DFT results

formula; space group; case; functional; remark; result
Rb4CdZnSn2; No. 12; point defect Cu_Zn, 1 in 4; PBEsol; doubtful: the moment doesn't fit the electron count, so bands are partly filled on this k-mesh; "net spin moment of the cell 0.750 μB; largest spin moment on one atom 0.088 μB"
YAgSSe; No. 4; -; optPBE-vdW; -; lowest optical phonon at the zone centre (negative if imaginary) 34.03 cm⁻¹
NiZrF6; R-3; neutral Zr vacancy, 32-atom cell; PBEsol; doubtful; "net spin moment of the cell 6 μB; largest spin moment on one atom 1.656 μB"
CoB2SnO6; No. 148; point defect Bi_Sn, 1 in 4; r2SCAN+rVV10; -; substitution energy 2.47 eV